First-principles data

PBE0-D3(BJ)/SMD//B3LYP-D4 gives the aqueous-phase oxidation of the germanium–silicon bond in Ge(SiH₃)₂(OH)-SiH₃ (a model cluster for SiGe) using H₂O₂ as the oxidant along with HCl (3 further explicit waters, etchant at 1 mol/L, its parts already together, multistep oxidation) (remark: this method missed its lab check; ωB97M-V's barriers for Ge and SiGe are far above those from measured etch rates) a ΔG‡ at 25 °C (maximum rise in G from the reactants or any prior minimum) of 81.2 kJ/mol and a decadic logarithm of the Eyring–Polanyi rate per bond in s⁻¹ at 25 °C with the pre-formed etchant complex at 1 mol dm⁻³ of -1.4. ωB97M-V/SMD//B3LYP-D4 predicts that the aqueous cleavage of the Si-N bond of Si(OH)3-NHSiH3 (a cluster model of silicon nitride) by F⁻ (4 further explicit waters, etchant at 1 mol/L, an alternative to the lowest path found, associative path) (remark: this method missed its lab check; ωB97M-V's Si-N barriers are far below those from measured etch rates) has a ΔG‡ at 25 °C (maximum rise in G from the reactants or any prior minimum) of 61.5 kJ/mol. ωB97M-V/SMD//B3LYP-D4 predicts that the aqueous cleavage of the Ge-O bond of Ge(GeH3)(OH)2-OGeH3 (a cluster model of germanium's native oxide) by HF with H3O⁺ (3 further explicit waters, etchant at 1 mol/L, its parts already together, associative path) (remark: this method missed its lab check) has a ΔG‡ at 25 °C (maximum rise in G from the reactants or any prior minimum) of 21.5 kJ/mol and a decadic logarithm of the Eyring–Polanyi rate per bond in s⁻¹ at 25 °C with the pre-formed etchant complex at 1 mol dm⁻³ of 9.0. DLPNO-CCSD(T)/CBS//B3LYP-D4 plus ωB97M-V/SMD solvation gives the NH₃-assisted reaction of H2O with Si(SiH₃)F₂-H (Si cluster model) that breaks the Si–H bond in aqueous solution (3 further explicit waters, etchant at 1 mol/L, associative path) (remark: this method missed its lab check) a ΔG‡ at 25 °C (maximum rise in G from the reactants or any prior minimum) of 61.3 kJ/mol and a log10 of the per-bond transition state theory rate in s⁻¹ at 25 °C in 1 M etchant of 2.1. r²SCAN-D4/SMD//B3LYP-D4 gives In–Sb bond oxidation in In(OH)₂(H₂O)-SbH₂ (InSb cluster model) by aqueous Br₂ (3 further explicit waters, etchant at 1 mol/L, an alternative to the lowest path found, one-step oxidation) (remark: this method missed its lab check; the metal has fewer neighbors than in many solids, so may react far more easily than its film; the metal may hold too few waters; ωB97M-V's barriers on metals are below measured ones) a ΔG‡ at 25 °C (maximum rise in G from the reactants or any prior minimum) of 0.0 kJ/mol. PBE0-D3(BJ)/SMD//B3LYP-D4 predicts that Si-O bond breaking in the organosilicate low-k cluster Si(CH₃)₂(OH)-OSi(OH)₃ by HO₂⁻ in aqueous solution, the O-O bond of HO₂⁻ staying intact (3 further explicit waters, etchant at 1 mol/L, associative path) (remark: this method missed its lab check) has a ΔG‡ at 25 °C (maximum rise in G from the reactants or any prior minimum) of 73.3 kJ/mol and a log10 of the per-bond transition state theory rate in s⁻¹ at 25 °C in 1 M etchant of 0.0. r²SCAN-D4/SMD//B3LYP-D4 predicts that the aqueous cleavage of the Si-Si bond of Si(OH)3-SiH2CH3 (a cluster model of carbon-doped silicon) by F⁻ (3 further explicit waters, etchant at 1 mol/L, an alternative to the lowest path found, associative path) (remark: this method missed its lab check) has a ΔG‡ at 25 °C (maximum rise in G from the reactants or any prior minimum) of 74.6 kJ/mol. PBE0-D3(BJ)/SMD//B3LYP-D4 gives Si–Ge bond oxidation in Si(GeH₃)(OH)F-GeH₃ (SiGe cluster model) by aqueous H₂O₂ (3 further explicit waters, etchant at 1 mol/L, multistep oxidation) (remark: this method missed its lab check; ωB97M-V's barriers for Ge and SiGe are far above those from measured etch rates) a ΔG‡ at 25 °C (maximum rise in G from the reactants or any prior minimum) of 68.1 kJ/mol and a log10 of the per-bond transition state theory rate in s⁻¹ at 25 °C in 1 M etchant of 0.9.